First-principles data

AM05 gives the (101̄0) surface plane of CuNiSb₂ (space group P3̄m1) (7.0 Å film) a surface energy of 0.9 J/m2.

PBE gives the (110) surface plane of Ag₂CdLi (space group Fm3̄m) (9.1 Å film) (remark: doubtful: it includes the strain energy of another functional's geometry) a surface energy of 0.7 J/m2.

PBE predicts that the (100) surface plane of AlIn₄P₅ (space group Imm2) (8.3 Å film) has a surface energy of 0.6 J/m2.

PBEsol gives the (010) surface plane of BiBrCdS₂ (space group C2/m) (6.0 Å film) a surface energy of 0.6 J/m2.

PBE gives the (100) surface plane of Ag₃BrCl₂ (space group Immm) (8.0 Å film) a surface energy of 0.2 J/m2.

PBEsol gives the (001) surface plane of TaW₂ (space group Fmmm) (6.8 Å film) a surface energy of 3.6 J/m2.

PBE predicts that the (110) surface plane of indium pyrosilicate (In₂Si₂O₇) (space group C2/m) (5.2 Å film) has a surface energy of 0.8 J/m2.

PBEsol gives the (101̄0) surface plane of Al₃CoNi₂ (space group P3̄m1) (7.0 Å film) a surface energy of 2.2 J/m2.

PBE predicts that the (112̄0) surface plane of MgO₂Zn (space group P3m1) (4.9 Å film) has a surface energy of 1.1 J/m2.

PET-OMat-S (machine-learned potential) predicts that the (110) surface plane of fluorite-type lutetium dihydride (7.0 Å film) has a surface energy of 1.1 J/m2.

PBEsol gives the (110) surface plane of manganese aluminum (MnAl) (space group P4/mmm) (15.5 Å film) a surface energy of 2.2 J/m2.

AM05 gives the (112̄0) surface plane of AsBa₂CSc (space group P6̄m2) (6.3 Å film) (remark: doubtful: it includes the strain energy of another functional's geometry) a surface energy of 0.4 J/m2.